Calculated properties

When a Ga atom (bonded to 4 O; 3.36 Å from the defect) at interstitial H (charge -1; as H on metal; nearest metals Zn at 1.6 Å, In at 2.1 Å, Zn at 2.1 Å, Ga at 3.0 Å and In at 3.2 Å) in amorphous InGaZnO4 of low density (4.75 g/cm³) is calculated with r2SCAN (remark: such values missed their lab check; a learned potential made the glass; usually not the lowest form at this charge; the sign means little, as η is near 1), the ⁷¹Ga quadrupolar coupling constant C_Q is 23.8 MHz and the EFG asymmetry parameter η is 0.92.

When a Ga atom (bonded to 4 O; 2.97 Å from the defect) at an O vacancy (charge +2; the missing O was bonded to 2 Ga and 1 Zn; nearest metals Ga at 2.0 Å, Zn at 2.4 Å, Ga at 2.9 Å, Ga at 3.0 Å and Ga at 3.1 Å) in amorphous Ga-Zn oxide (Ga:Zn = 5:1) is calculated with LAK on r2SCAN geometries (remark: such values missed their lab check; a learned potential made the glass; includes a lasting rearrangement of the glass), the ⁷¹Ga quadrupolar coupling constant C_Q is -18.1 MHz.

We ran HSE06 on r2SCAN geometries on a Ga atom (bonded to 4 O; to 5 O without the defect; 2.61 Å from the defect) at interstitial H (charge -1; as a hydroxyl; nearest metals Ga at 2.5 Å, Ga at 2.6 Å, Ga at 2.6 Å, In at 2.7 Å and Ga at 3.4 Å) in non-crystalline In–Ga–Zn oxide with [In]:[Ga]:[Zn] = 1:2:1 (remark: such values missed their lab check; a learned potential made the glass; metals trap two of the electrons, and in HSE06 such forms are almost never as stable as charge +1; includes a lasting rearrangement of the glass) and found that its ⁷¹Ga quadrupolar coupling constant C_Q is 11.5 MHz.

We ran HSE06 on r2SCAN geometries on a Ga atom (bonded to 4 O; 4.00 Å from the defect) at an O vacancy holding two H (charge +2; as one H on metal and a hydroxyl; the missing O was bonded to 3 In and 1 Ga; nearest metals In at 2.1 Å, Ga at 2.1 Å, In at 2.4 Å, In at 2.6 Å and In at 3.3 Å) in amorphous In-Ga oxide (In:Ga = 2:1) (remark: such values missed their lab check; a learned potential made the glass) and found that its ⁷¹Ga quadrupolar coupling constant C_Q is 9.2 MHz.

When a Ga atom (bonded to 5 O; 3.28 Å from the defect) at an O vacancy holding two H (charge 0; as two H on metals; the missing O was bonded to 3 Ga; nearest metals Ga at 1.9 Å, Ga at 2.0 Å, Ga at 2.4 Å, Ga at 3.3 Å and Ga at 3.4 Å) in amorphous Ga-Zn oxide (Ga:Zn = 2:1) is calculated with HSE06 on r2SCAN geometries (remark: such values missed their lab check; a learned potential made the glass), the ⁷¹Ga quadrupolar coupling constant C_Q is -17.6 MHz.

We ran r2SCAN on a Ga atom (bonded to 4 O; 3.58 Å from the defect) at an O vacancy (charge +2; the missing O was bonded to 2 In and 2 Ga; nearest metals In at 2.1 Å, Ga at 2.4 Å, Ga at 2.5 Å, In at 2.5 Å and Ga at 3.6 Å) in amorphous In-Ga mixed oxide with a molar In-to-Ga ratio of 1:2 (remark: such values missed their lab check; a learned potential made the glass) and found that its ⁷¹Ga quadrupolar coupling constant C_Q is 15.3 MHz and its EFG asymmetry parameter η is 0.76.

When a Ga atom (bonded to 5 O at 1.80 to 2.21 Å) in amorphous In-Ga oxide (In:Ga = 1:1) (defect-free, quenched sample 4) is calculated with HSE06 on r2SCAN geometries (remark: such values missed their lab check; a learned potential made the glass), the ⁷¹Ga quadrupolar coupling constant C_Q is 27.7 MHz.

We ran HSE06 on r2SCAN geometries on a Ga atom (bonded to 5 O; 3.16 Å from the defect) at interstitial H (charge +1; as a hydroxyl; nearest metals Ga at 2.4 Å, Ga at 2.4 Å, In at 2.9 Å, In at 3.1 Å and Ga at 3.1 Å) in non-crystalline In–Ga–Zn oxide with [In]:[Ga]:[Zn] = 2:2:1 (remark: such values missed their lab check; a learned potential made the glass) and found that its ⁷¹Ga quadrupolar coupling constant C_Q is 9.2 MHz.

When a Ga atom (bonded to 4 O; 3.67 Å from the defect) at interstitial H (charge -1; as a hydroxyl; nearest metals Ga at 2.4 Å, Zn at 2.6 Å, In at 3.0 Å, Ga at 3.1 Å and Zn at 3.3 Å) in non-crystalline In–Ga–Zn oxide with [In]:[Ga]:[Zn] = 1:3:2 is calculated with LAK on r2SCAN geometries (remark: such values missed their lab check; a learned potential made the glass; metals trap two of the electrons, and in HSE06 such forms are almost never as stable as charge +1; includes a lasting rearrangement of the glass), the ⁷¹Ga quadrupolar coupling constant C_Q is -15.3 MHz.

When a Ga atom (bonded to 4 O; 3.67 Å from the defect) at an O vacancy (charge +2; the missing O was bonded to 1 In and 2 Ga; nearest metals Ga at 1.7 Å, Ga at 2.1 Å, In at 2.8 Å, Zn at 3.0 Å and Ga at 3.4 Å) in non-crystalline In–Ga–Zn oxide with [In]:[Ga]:[Zn] = 1:4:1 is calculated with LAK on r2SCAN geometries (remark: such values missed their lab check; a learned potential made the glass), the ⁷¹Ga quadrupolar coupling constant C_Q is -11.2 MHz.

When a Ga atom (bonded to 5 O at 1.84 to 1.99 Å) in amorphous Ga2O3 (defect-free, quenched sample 3) is calculated with r2SCAN (remark: such values missed their lab check; a learned potential made the glass), the ⁷¹Ga quadrupolar coupling constant C_Q is -17.0 MHz and the EFG asymmetry parameter η is 0.40.

We ran HSE06 on r2SCAN geometries on a Ga atom (bonded to 4 O; 3.25 Å from the defect) at an O vacancy (charge 0; the missing O was bonded to 1 Ga and 2 Zn; nearest metals Ga at 1.5 Å, Zn at 1.6 Å, Zn at 1.7 Å, Zn at 3.2 Å and Ga at 3.3 Å) in amorphous In-Ga-Zn oxide (In:Ga:Zn = 1:1:2) (remark: such values missed their lab check; a learned potential made the glass) and found that its ⁷¹Ga quadrupolar coupling constant C_Q is 13.8 MHz.

When a Ga atom (bonded to 4 O; 3.77 Å from the defect) at an O vacancy holding one H (charge -1; as H on metal; the missing O was bonded to 1 Ga and 2 Zn; nearest metals Ga at 1.5 Å, Zn at 1.7 Å, Zn at 1.8 Å, Zn at 2.7 Å and Ga at 3.3 Å) in non-crystalline In–Ga–Zn oxide with [In]:[Ga]:[Zn] = 1:3:6 is calculated with LAK on r2SCAN geometries (remark: such values missed their lab check; a learned potential made the glass; metals trap two of the electrons, and in HSE06 such forms are almost never as stable as charge +1), the ⁷¹Ga quadrupolar coupling constant C_Q is -18.3 MHz.

When a Ga atom (bonded to 4 O; 3.12 Å from the defect) at an O vacancy holding two H (charge 0; as two H on metals; the missing O was bonded to 3 In; nearest metals In at 1.7 Å, In at 2.3 Å, In at 2.3 Å, In at 3.1 Å and In at 3.6 Å) in non-crystalline In–Ga–Zn oxide with [In]:[Ga]:[Zn] = 10:1:1 is calculated with LAK on r2SCAN geometries (remark: such values missed their lab check; a learned potential made the glass; the sign means little, as η is near 1), the ⁷¹Ga quadrupolar coupling constant C_Q is -14.3 MHz.

When a Ga atom (bonded to 4 O; 3.71 Å from the defect) at interstitial H (charge -1; as H on metal; nearest metals In at 1.9 Å, In at 1.9 Å, Zn at 3.5 Å, Zn at 3.5 Å and In at 3.6 Å) in non-crystalline In–Ga–Zn oxide with [In]:[Ga]:[Zn] = 4:2:3 is calculated with HSE06 on r2SCAN geometries (remark: such values missed their lab check; a learned potential made the glass; usually not the lowest form at this charge; includes a lasting rearrangement of the glass), the ⁷¹Ga quadrupolar coupling constant C_Q is 15.2 MHz.

We ran HSE06 on r2SCAN geometries on a Ga atom (bonded to 4 O; 3.15 Å from the defect) at an O vacancy (charge +2; the missing O was bonded to 1 Ga and 3 Zn; nearest metals Zn at 2.0 Å, Zn at 2.3 Å, Zn at 2.5 Å, Ga at 3.2 Å and Ga at 3.2 Å) in amorphous Ga-Zn oxide (Ga:Zn = 1:1) (remark: such values missed their lab check; a learned potential made the glass; includes a lasting rearrangement of the glass; the sign means little, as η is near 1) and found that its ⁷¹Ga quadrupolar coupling constant C_Q is 17.9 MHz.